DFT results

H on O's site (1.9 Å into the amorphous HfO2 from the electrode's outer plane; nearest its centre are H at 0.0 Å, O at 1.0 Å and Pt at 2.1 Å) in a stack of amorphous HfO2 between Pt(111) electrodes was studied in PBEsol on r2SCAN geometries (remark: atoms' shifts narrowly missed their lab check; one small model of the interface; the stack has a lower, rebuilt form; includes a wider rearrangement of the stack; atoms move off their sites), where its change in Pt 4f binding energy on introducing the defect (initial-state model, single atom, lower in value of 2 kinds of site 2.9 Å from the defect centre) equals -0.45 eV, its defect-induced Pt 4f BE shift without final-state effects (one atom 2.9 Å from the defect center, higher signed value of the 2 site types there) equals 0.00 eV, its initial-state Hf 4f BE with the defect minus that without it, for one atom 3.0 Å from the defect center equals 0.15 eV, its initial-state Pt 4f BE with the defect minus that without it, for one atom 3.3 Å from the defect center equals -0.05 eV, its initial-state O 1s BE with the defect minus that without it, for one atom 3.4 Å from the defect center equals -0.22 eV and its initial-state O 1s BE with the defect minus that without it, for one atom 3.5 Å from the defect center equals -0.26 eV.